Simulation summary

Q: What does PBEsol give for Cu2PtCo (P4mm)?
A: The c12 is 122.8 GPa, the c13 is 176.3 GPa, the c33 is 224.1 GPa, the c44 is 126.5 GPa, the maximum site-projected spin moment is 1.718 Bohr magnetons and the Poisson's ratio (Voigt–Reuss–Hill average) is 0.318.

Task: estimate the PBEsol result for Pt2MnZr (I-4m2).
Answer: c12 191.9 GPa, c13 150.3 GPa, c33 253.8 GPa, c44 98.54 GPa, maximum site-projected spin moment 3.480 Bohr magnetons and Poisson's ratio (Voigt–Reuss–Hill average) 0.326

Q: What does PBEsol give for HgMnTe2 (R-3m)?
A: The c12 is 17.46 GPa, the c13 is 32.32 GPa, the c33 is 43.20 GPa, the c44 is 14.13 GPa, the maximum site-projected spin moment is 3.260 Bohr magnetons and the Poisson's ratio (Voigt–Reuss–Hill average) is 0.340.

Task: estimate the PBEsol result for AlCuAuMn (F-43m).
Answer: c12 143.5 GPa, c44 85.92 GPa, maximum site-projected spin moment 3.512 Bohr magnetons and Poisson's ratio (Voigt–Reuss–Hill average) 0.410